Relaxed structures from a DFT study of these cases:
- a Si dangling bond (backed by two C and one N) with B in place of the Si near the interface of nitrided SiO2 on 4H-SiC(11-20)
- a Si dangling bond (backed by two C and one N) near the interface of nitrided SiO2 on 4H-SiC(11-20)

They can include metastable forms and reference structures, such as a clean host or a free molecule. Learned potentials proposed many of the starting structures, and made any amorphous part.

A periodic cell (BC68H3N12O60Si106, charge -1, net moment 1 μB), relaxed in HSE06:
250
Lattice="10.6618 0 0 0 10.0772 0 0.2082 1.0451 27.3764" pbc="T T T"
Si 2.635 0.17 0.623
C 2.723 2.132 0.586
Si 8.013 0.405 0.748
Si 0.95 2.883 0.662
Si 9.953 5.388 0.695
Si 6.201 7.816 0.734
C 6.303 9.69 0.722
Si 6.262 2.853 0.808
Si 4.592 5.284 0.806
Si 0.941 7.843 0.791
N 7.847 2.152 0.93
N 0.876 4.644 0.869
N 6.212 4.604 0.918
N 4.63 7.035 0.927
N 10.017 7.136 0.915
N 1.008 9.605 0.87
C 0.039 2.128 2.147
C 8.935 4.668 2.132
C 3.621 9.658 2.143
Si 0.077 0.238 2.19
Si 5.377 0.263 2.221
Si 3.581 2.744 2.224
Si 8.91 2.777 2.194
C 3.582 4.641 2.237
Si 1.818 5.272 2.221
Si 7.165 5.283 2.217
C 1.88 7.153 2.232
C 7.21 7.17 2.166
Si 3.651 7.751 2.228
Si 8.985 7.798 2.198
C 8.965 9.701 2.168
C 5.344 2.145 2.263
Si 2.72 0.218 3.727
Si 8.071 0.249 3.749
C 2.692 2.117 3.739
Si 0.917 2.751 3.737
Si 9.823 5.283 3.737
Si 6.302 7.798 3.748
C 6.288 9.69 3.74
C 8.063 2.151 3.76
Si 6.272 2.767 3.78
C 0.935 4.645 3.757
C 6.286 4.661 3.77
Si 4.496 5.274 3.779
C 4.522 7.175 3.778
C 9.834 7.184 3.759
Si 0.96 7.794 3.768
C 0.94 9.687 3.751
Si 0.061 0.24 5.296
Si 5.395 0.239 5.287
C 0.049 2.133 5.28
C 5.381 2.134 5.297
Si 3.6 2.75 5.29
Si 8.939 2.762 5.302
C 3.605 4.64 5.297
C 8.94 4.651 5.275
Si 1.828 5.273 5.296
Si 7.167 5.283 5.303
C 1.845 7.17 5.293
C 7.179 7.177 5.282
Si 3.623 7.796 5.304
Si 8.953 7.801 5.297
C 3.616 9.686 5.272
C 8.946 9.689 5.284
C 2.716 2.133 6.825
C 8.048 2.138 6.83
Si 0.94 2.757 6.826
Si 6.272 2.76 6.836
C 0.943 4.645 6.823
C 6.275 4.65 6.829
Si 4.499 5.276 6.836
Si 9.832 5.279 6.823
C 4.508 7.173 6.832
C 9.84 7.174 6.822
Si 0.953 7.797 6.83
Si 6.284 7.799 6.824
C 0.949 9.686 6.83
C 6.279 9.687 6.818
Si 2.723 10.317 6.826
Si 8.056 10.322 6.83
C 8.94 4.646 8.348
C 1.845 7.171 8.35
C 7.175 7.174 8.346
C 5.382 2.136 8.358
C 10.715 2.133 8.353
Si 3.608 2.758 8.375
Si 8.936 2.756 8.38
C 3.607 4.648 8.36
Si 1.832 5.278 8.362
Si 7.168 5.28 8.367
Si 3.617 7.799 8.371
Si 8.95 7.799 8.361
C 3.612 9.688 8.36
C 8.945 9.688 8.36
Si 5.389 10.321 8.359
Si 10.721 10.318 8.379
C 2.716 2.135 9.91
C 8.048 2.138 9.909
Si 0.933 2.752 9.903
Si 6.275 2.759 9.901
C 0.94 4.645 9.885
C 6.271 4.649 9.889
Si 4.501 5.278 9.897
Si 9.822 5.276 9.894
C 4.514 7.177 9.9
C 9.845 7.172 9.878
Si 0.958 7.796 9.889
Si 6.29 7.801 9.887
C 0.949 9.68 9.916
C 6.28 9.688 9.879
Si 2.722 10.317 9.913
Si 8.059 10.327 9.909
C 5.389 2.143 11.428
C 10.707 2.119 11.408
C 8.916 4.649 11.409
C 3.62 4.656 11.424
Si 1.836 5.272 11.419
Si 7.155 5.282 11.426
C 1.855 7.181 11.405
C 7.18 7.18 11.404
Si 3.632 7.801 11.448
Si 8.97 7.796 11.423
C 8.94 9.688 11.441
Si 5.401 10.322 11.417
Si 3.59 2.761 11.465
Si 8.937 2.76 11.502
C 3.609 9.698 11.453
Si 10.715 10.313 11.474
C 0.943 4.635 12.941
Si 9.838 5.225 12.938
C 9.896 7.148 12.93
C 6.299 9.687 12.948
C 2.635 2.15 13.033
Si 0.819 2.739 13
Si 6.283 2.763 12.988
C 6.264 4.65 12.994
Si 4.486 5.284 12.985
C 4.557 7.169 13.007
Si 0.986 7.792 12.964
Si 6.331 7.783 12.97
Si 2.685 10.348 12.999
Si 8.079 10.317 13.023
C 8.053 2.143 13.078
C 0.932 9.689 13.081
B 9.186 2.91 13.986
N 5.21 2.14 14.24
N 2.012 7.103 14.224
N 7.338 7.091 14.245
N 10.44 2.043 14.263
N 3.492 4.624 14.293
N 8.992 9.545 14.347
Si 3.63 2.872 14.442
Si 7.279 5.315 14.431
Si 1.879 5.364 14.374
Si 8.944 7.772 14.405
Si 5.338 10.461 14.35
C 8.997 4.521 14.484
Si 3.581 7.822 14.459
C 3.643 9.687 14.463
Si 10.528 10.388 14.547
H 3.135 10.04 15.37
O 6.319 10.121 15.582
O 0.925 5.107 15.688
O 9.624 7 15.694
O 6.465 4.92 15.782
Si 9.965 5.379 15.838
O 4.163 7.338 15.901
O 3.14 2.53 15.982
O 0.405 9.959 16.075
O 4.158 4.684 17.113
Si 5.742 5.049 17.191
Si 6.38 10.016 17.154
Si 3.336 3.327 17.389
O 9.562 4.992 17.373
Si 4.633 7.594 17.415
O 5.133 9.114 17.636
O 7.755 9.336 17.592
O 5.834 6.561 17.742
Si 0.519 9.987 17.697
O 6.416 1.407 17.779
O 1.916 3.58 18.09
O 0.416 1.443 18.167
O 6.403 4.005 18.229
O 1.931 9.407 18.246
O 4.223 2.506 18.483
O 3.434 7.333 18.468
O 10.064 9.169 18.561
Si 5.827 2.575 18.69
Si 9.876 5.011 18.944
Si 0.96 2.675 19.024
Si 8.515 9.292 19.002
O 0.426 6.039 19.294
Si 2.728 8.5 19.324
O 10.336 3.546 19.456
O 7.891 8.033 19.798
O 8.617 5.496 19.86
O 8.251 10.592 19.946
O 3.904 9.322 20.067
O 6.297 2.345 20.207
O 1.822 2.193 20.303
O 1.777 7.891 20.489
Si 0.651 6.769 20.72
Si 8.43 6.852 20.739
Si 7.189 1.219 20.946
O 9.894 7.377 21.222
O 6.125 10.165 21.439
Si 4.546 9.783 21.466
Si 2.355 1.849 21.766
O 3.734 1.036 21.859
O 1.024 5.699 21.887
O 7.463 6.607 22.006
O 8.033 1.975 22.111
O 1.174 0.998 22.492
O 4.314 8.59 22.532
O 2.677 3.169 22.652
O 9.668 4.122 22.663
Si 8.312 3.279 23.037
O 6.992 4.224 22.951
Si 0.176 5.16 23.159
Si 6.845 5.806 23.281
O 5.312 6.323 23.552
Si 4.94 7.896 23.841
O 10.191 6.372 23.982
O 6.392 8.539 24.073
Si 1.021 10.863 24.084
Si 2.322 3.403 24.209
O 1.205 4.549 24.235
O 1.902 9.606 24.542
O 10.135 10.737 24.455
O 8.565 2.781 24.563
O 7.703 5.997 24.652
O 1.647 2.076 24.834
O 7.561 10.521 25.029
O 3.594 3.761 25.118
Si 9.106 6.666 25.12
O 3.998 8.24 25.126
O 8.885 8.263 25.06
Si 8.886 1.339 25.205
Si 7.43 8.935 25.215
Si 2.847 9.184 25.781
Si 4.043 3.998 26.649
O 9.544 6.136 26.585
O 6.907 8.408 26.64
O 3.39 10.496 26.63
O 9.155 1.335 26.789
H 0.424 3.622 26.797
O 1.889 8.379 26.806
O 5.593 3.478 26.853
O 4.116 5.623 26.871
H 5.972 11.081 27.209

A periodic cell (BC68H3N12O60Si106, charge -2), relaxed in HSE06:
250
Lattice="10.6618 0 0 0 10.0772 0 0.2082 1.0451 27.3764" pbc="T T T"
Si 2.638 0.169 0.627
C 2.725 2.131 0.585
Si 0.952 2.883 0.665
Si 9.956 5.388 0.701
Si 6.203 7.815 0.739
C 6.305 9.689 0.723
Si 8.015 0.406 0.752
Si 6.264 2.852 0.811
Si 4.594 5.284 0.809
Si 0.944 7.842 0.795
N 7.85 2.152 0.927
N 0.879 4.645 0.867
N 6.215 4.604 0.916
N 4.632 7.035 0.925
N 10.019 7.136 0.914
N 1.01 9.605 0.868
C 0.042 2.127 2.144
C 8.938 4.668 2.131
C 3.624 9.657 2.142
Si 0.081 0.238 2.194
Si 5.38 0.262 2.226
Si 3.584 2.744 2.228
Si 8.912 2.776 2.198
C 3.585 4.641 2.237
Si 1.821 5.272 2.225
Si 7.168 5.282 2.221
C 1.883 7.152 2.231
C 7.214 7.169 2.166
Si 3.654 7.75 2.231
Si 8.988 7.797 2.202
C 8.968 9.701 2.168
C 5.347 2.144 2.263
Si 2.723 0.218 3.732
C 2.694 2.116 3.738
Si 0.919 2.751 3.741
Si 9.826 5.282 3.742
C 0.943 9.686 3.749
C 6.291 9.69 3.74
Si 8.074 0.249 3.755
C 8.066 2.151 3.759
Si 6.275 2.766 3.785
C 0.938 4.644 3.755
C 6.289 4.66 3.769
Si 4.499 5.273 3.783
C 4.525 7.174 3.777
C 9.837 7.184 3.757
Si 0.963 7.793 3.772
Si 6.305 7.798 3.754
Si 0.064 0.239 5.301
Si 5.399 0.239 5.294
C 0.052 2.132 5.276
C 5.384 2.134 5.296
Si 3.603 2.749 5.295
Si 8.941 2.761 5.309
C 3.608 4.64 5.296
C 8.943 4.651 5.272
Si 1.831 5.272 5.301
Si 7.17 5.282 5.308
C 1.849 7.17 5.29
C 7.183 7.176 5.281
Si 3.626 7.796 5.309
Si 8.956 7.8 5.303
C 3.619 9.685 5.27
C 8.949 9.689 5.284
C 2.719 2.132 6.823
C 8.052 2.138 6.828
Si 0.94 2.756 6.829
Si 6.278 2.759 6.844
C 0.945 4.644 6.819
C 6.279 4.65 6.827
Si 4.502 5.275 6.841
Si 9.834 5.277 6.828
C 4.512 7.172 6.83
C 9.842 7.173 6.82
Si 0.956 7.796 6.834
Si 6.287 7.799 6.83
C 0.952 9.684 6.827
C 6.283 9.687 6.817
Si 2.725 10.317 6.831
Si 8.059 10.324 6.839
C 10.717 2.131 8.345
C 8.943 4.645 8.343
C 1.85 7.167 8.344
C 7.178 7.174 8.346
C 5.387 2.136 8.358
Si 3.615 2.757 8.38
Si 8.935 2.753 8.4
C 3.609 4.646 8.356
Si 1.834 5.274 8.366
Si 7.173 5.278 8.375
Si 3.62 7.797 8.376
Si 8.954 7.802 8.368
C 3.616 9.687 8.357
C 8.947 9.689 8.36
Si 5.394 10.323 8.366
Si 10.722 10.318 8.384
C 2.72 2.134 9.902
C 8.061 2.145 9.924
Si 0.936 2.745 9.902
Si 6.294 2.755 9.912
C 0.941 4.642 9.881
C 6.269 4.647 9.885
Si 4.504 5.274 9.901
Si 9.82 5.278 9.895
C 4.516 7.176 9.898
C 9.85 7.172 9.873
Si 0.961 7.792 9.888
Si 6.293 7.804 9.893
C 0.953 9.67 9.909
C 6.284 9.689 9.879
Si 2.721 10.317 9.915
Si 8.065 10.343 9.922
C 5.384 2.143 11.427
C 10.725 2.089 11.377
C 3.622 4.654 11.42
C 8.904 4.67 11.386
Si 1.839 5.273 11.421
Si 7.156 5.283 11.424
C 1.859 7.18 11.397
C 7.178 7.18 11.404
Si 3.63 7.802 11.448
Si 8.976 7.785 11.432
C 8.941 9.678 11.442
Si 5.399 10.325 11.419
Si 3.581 2.757 11.472
C 3.608 9.699 11.451
Si 10.716 10.305 11.473
Si 8.996 2.798 11.607
C 0.964 4.651 12.934
Si 9.833 5.139 12.944
C 9.897 7.124 12.927
C 6.295 9.682 12.947
C 2.609 2.156 13.023
Si 0.727 2.762 12.994
Si 6.288 2.755 12.989
C 6.264 4.648 12.992
Si 4.487 5.279 12.985
C 4.555 7.166 13.005
Si 0.975 7.781 12.96
Si 6.329 7.782 12.971
Si 8.077 10.32 13.025
Si 2.672 10.359 12.995
C 8.027 2.119 13.083
C 0.931 9.674 13.077
B 9.265 2.958 13.842
N 5.197 2.141 14.24
N 2.011 7.107 14.225
N 7.332 7.094 14.247
N 10.456 2.007 14.285
N 3.494 4.624 14.297
N 8.989 9.535 14.347
Si 5.332 10.465 14.34
Si 3.611 2.867 14.422
Si 7.281 5.317 14.43
Si 1.877 5.367 14.365
Si 8.95 7.763 14.39
C 8.979 4.54 14.508
Si 3.575 7.827 14.451
C 3.638 9.69 14.458
Si 10.525 10.377 14.543
H 3.13 10.043 15.363
O 6.305 10.121 15.583
O 0.923 5.115 15.686
O 9.627 7.017 15.701
O 6.433 4.93 15.773
Si 9.959 5.392 15.824
O 4.157 7.348 15.903
O 3.13 2.529 15.976
O 0.403 9.926 16.084
O 4.141 4.691 17.128
Si 6.375 10.014 17.149
Si 5.726 5.053 17.181
Si 3.326 3.324 17.374
O 9.572 5.01 17.377
Si 4.629 7.597 17.412
O 7.75 9.334 17.595
O 5.134 9.114 17.651
Si 0.511 9.978 17.693
O 6.419 1.4 17.79
O 5.822 6.56 17.752
O 1.91 3.572 18.091
O 0.399 1.433 18.175
O 6.393 4.007 18.222
O 1.924 9.417 18.267
O 4.216 2.502 18.473
O 3.432 7.338 18.474
O 10.062 9.164 18.578
Si 5.818 2.577 18.679
Si 9.883 5.016 18.938
Si 0.951 2.67 19.017
Si 8.512 9.293 19
O 0.436 6.039 19.307
Si 2.727 8.504 19.327
O 10.335 3.55 19.46
O 7.89 8.04 19.812
O 8.627 5.5 19.867
O 8.246 10.595 19.947
O 3.902 9.328 20.075
O 6.286 2.353 20.203
O 1.813 2.191 20.304
O 1.785 7.893 20.503
Si 0.657 6.773 20.726
Si 8.437 6.856 20.741
Si 7.183 1.229 20.936
O 9.9 7.379 21.232
O 6.122 10.177 21.446
Si 4.544 9.792 21.467
Si 2.348 1.851 21.763
O 3.729 1.04 21.868
O 1.03 5.706 21.899
O 7.471 6.609 22.011
O 8.029 1.984 22.105
O 1.17 0.999 22.495
O 4.316 8.597 22.536
O 2.669 3.171 22.653
O 9.668 4.127 22.666
Si 8.311 3.282 23.034
O 6.992 4.229 22.956
Si 0.177 5.163 23.163
Si 6.848 5.811 23.283
O 5.314 6.327 23.552
Si 4.942 7.9 23.842
O 10.192 6.374 23.988
O 6.394 8.541 24.075
Si 1.022 10.863 24.087
Si 2.321 3.404 24.212
O 1.201 4.548 24.241
O 1.905 9.607 24.542
O 10.136 10.737 24.458
O 8.566 2.781 24.56
O 7.703 6.001 24.656
O 1.648 2.075 24.837
O 7.562 10.522 25.025
O 3.594 3.762 25.118
Si 9.107 6.668 25.126
O 3.999 8.241 25.126
O 8.886 8.265 25.062
Si 8.887 1.341 25.206
Si 7.432 8.937 25.218
Si 2.848 9.186 25.785
O 9.545 6.137 26.588
O 6.908 8.411 26.64
O 3.392 10.498 26.628
Si 4.044 3.998 26.652
O 9.155 1.336 26.789
H 0.43 3.624 26.797
O 1.889 8.38 26.804
O 5.595 3.479 26.852
O 4.12 5.624 26.87
H 5.973 11.081 27.211
